First-principles data

With r²SCAN+rVV10, we obtain for Cs2SnP2 in Ibam a net magnetic moment μ of 0.00 μ_B/atom.
Calculations on rock-salt magnesium sulfide with r²SCAN+rVV10 yield a net magnetic moment μ of 0.00 μ_B/atom.
With r²SCAN, we obtain for a (012)-oriented Zr2Al5Si surface in P2_1/m a surface energy σ of 1.60 J m-2.
Calculations on Hf4Zr2Ta6O27 in Amm2 with HSE yield a calculated direct band gap of 4.58 eV, a theoretical density of 7.36 g/cm³ and an energy relative to competing phases of 13 meV atom⁻¹.
Calculations on LiVO2 in I41/amd with r²SCAN yield a formation enthalpy of -2.53 eV atom⁻¹.
Calculations on SbTe4 in P2_1/m with rev-vdW-DF2 yield a net magnetic moment μ of 0.00 μ_B/atom.
With HSE, we obtain for Ag3B5O9 in P2_12_12_1 a calculated direct band gap of 3.32 eV, a theoretical density of 4.82 g/cm³ and an energy relative to competing phases of -6 meV atom⁻¹.
Calculations on HgSe in Pnma with r²SCAN yield a theoretical density of 8.03 g/cm³, an energy relative to competing phases of 31 meV atom⁻¹ and a cohesive energy of 1.73 eV atom⁻¹. Experiment gives HgSe (F-43m) a cohesive energy of 80 kcal/mol. Experiment gives HgSe (zincblende, F-43m) a density of 8.24 g/cm³ (calculated from unit cell).
Calculations on W4MoReO16F2 in C2/m with r²SCAN yield a volume of 13.8 A^3/atom.
Calculations on a (10-11)-oriented Ca3Rh5In surface in P-3m1 with r²SCAN yield a surface energy σ of 1.36 J m-2.
Calculations on Mg4Ni6Ge2AsO16 in R3m with r²SCAN+U yield a formation enthalpy of -1.89 eV atom⁻¹.
With r²SCAN+U, we obtain for Be3FeO4 in P-43m a maximum magnetic moment on an individual atom of 3.19 μB, a magnetization of 0.00 T and a min(E_non-FM) − EFM of -8 meV per magnetic atom.
With r²SCAN, we obtain for B2 nickel monoaluminide in Pm-3m a shear elastic modulus of 84 GPa and a Young's modulus of 218 GPa. Experimentally, it has a shear modulus of 71.5 GPa (B2, 298 K) and a Young's modulus of 188 GPa (B2, polycrystal, 298 K, stoichiometric).
With r²SCAN, we obtain for a (110)-oriented Ba2Pb surface in Fm-3m a surface energy σ of 0.42 J m-2.
With optB86b-vdW, we obtain for Rb3O in C2/m a formation enthalpy of -0.82 eV atom⁻¹.
With r²SCAN, we obtain for Fe3Co2NiSi2 in P-4m2 a formation enthalpy of -0.35 eV atom⁻¹.